{"compound": "ZnCdTeSe", "space_group": "I2_12_12_1", "method": "r²SCAN and r²SCAN+rVV10", "largest linear electro-optic coefficient [pm/V]": 4.18, "maximum electro-optic figure of merit n³r [pm/V]": 80.7, "highest n³r normalized by the relative permittivity in the field direction [pm/V]": 7.80}